First-principles data

the reaction CH3CH2I* → CH2CH2I* + H* on Ru(0001) precovered with 1.3 dmpd per nm² (1.59 nm² cell, dmpd: 2,4-dimethylpentadienyl) was studied in r2SCAN+rVV10//rev-vdW-DF2 (remark: the same calculation in rev-vdW-DF2 missed its lab check on clean surfaces' barriers; any barrier to entering the layer is left out; the saddle is mainly another motion than the bond's breaking; a reactant or product has no intact minimum; further bonds break past the saddle), where its energy of the transition state relative to the gas-phase reactant equals -1.30 eV.
the reaction Rh(Me-amd)(CO)2* → Rh(CH3NC(CH3)NCH2)(CO)2* + H* on Rh(111) precovered with 11.4 Al per nm² (1.57 nm² cell, Me-amd: N,N'-dimethylacetamidinate) was studied in r2SCAN+rVV10//rev-vdW-DF2 (remark: the same calculation in rev-vdW-DF2 missed its lab check on clean surfaces' barriers; the layer has a lower arrangement that the search missed; the surface itself rearranges; the search may have missed a lower arrangement of the layer; the slab's lower magnetic state isn't used), where its energy of the transition state relative to the gas-phase reactant equals -3.25 eV.